- a-SiO2 with Si-CH3 species at an areal density of 4.1 nm⁻², etch step (*O)3Si(CH3) + HF(g) + NH3(g) → (*O)2SiF(CH3) + *OH + NH3(g) (HF breaking the Si-O back bond, with NH3 as the proton's relay), four-coordinate Si site, Si-O = 1.61/1.64/1.66 Å and Si-C = 1.84 Å in the initial state, 1.66 Å bond dissociates, 1.45 nm² periodic cell: r²SCAN+rVV10 (remark: may include the release of crowding strain; one patch of a glass that a learned potential made; one site of one small amorphous model) length of the new Si-F bond in the product 1.59 Å, length of the new O-H bond in the product 0.96 Å
- amorphous Si3N4 with 4.3 F and 4.3 NH per nm², etch step (*N)3SiF + F2(g) → (*N)2SiF2 + *NF (F2 breaking the Si-N back bond), at the Si that starts bonded to F at 1.58, N at 1.73, N at 1.77 and N at 1.80 Å, whose 1.80 Å bond breaks, 1.16 nm² cell: r²SCAN+rVV10 (remark: its edge-sharing tetrahedra may be unusually reactive; one patch of a glass that a learned potential made; one site of one small amorphous model; the surface is metastable, as it has a lower form) length of the new Si-F bond in the product 1.57 Å, length of the new N-F bond in the product 1.46 Å
- Si0.5Ge0.5(100) with each Si–Ge dimer capped by OH at Si and H at Ge, alternating sides along the row, etch step (*Ge)(*GeH)(*Si)Si(OH) + HF(g) → (*Ge)(*GeH)(*Si)SiF + H2O(g) (HF replacing OH), initial d(Si–O) = 1.66 Å, d(Si–Si) = 2.36 Å, d(Si–Ge) = 2.40 and 2.47 Å at the reacting Si, 1.66 Å bond cleaved, 1.22 nm² supercell: r²SCAN+rVV10 (remark: one random arrangement of the alloy) length of the new Si-F bond in the product 1.62 Å
- Si(100)-(2×1), with one H on each dimer atom, etch step (*Ge)2(*SiH)SiF + HF(g) → (*Ge)(*SiH)SiF2 + *GeH (HF breaking the Si-Ge back bond; Ge in place of two of the site's Si neighbours), 1.18 nm² cell: r²SCAN+rVV10 length of the new Si-F bond in the product 1.60 Å, length of the new Ge-H bond in the product 1.54 Å